Computed values

formula  space group  case  method  remark  trace of the relaxation volume tensor for q = +4, EF at the VBM [Å³]  charge-state +4 relaxation volume, Fermi level pinned to the conduction band edge [Å³]
ZrSiO4 (zirconium silicate)  I4_1/amd, No. 141  interstitial Hf, in the lowest-energy configuration along its migration path  DFT-r2SCAN  not checked against measurements  18.4  36.1